First-principles data

At the BEEF-vdW on rev-vdW-DF2 geometries level, an ordered monolayer of the alkyne C20H38 (R-C≡CH → RCC* + ½ H2, R = octadecyl) on pristine Co(0001) (remark: not checked against measurements; a small difference, which magnifies errors) shows a reaction energy per added molecule (on going from 3.81 to 4.76 per nm², negative if favourable) of -2.3 eV and a reaction energy per added molecule (on going from 4.76 to 5.44 per nm², negative if favourable) of -1.1 eV.